First-principles data

According to r2SCAN meta-GGA, In impurity at the bcc-Mo Σ13(510)[001] STGB (Γ = 1/0.76 atoms/nm²) (remark: not checked against measurements) has a FS segregation energy with the solute in its most stable site on either fracture surface, substitutional site in bulk Mo as zero (negative = bound) of -2.85 eV.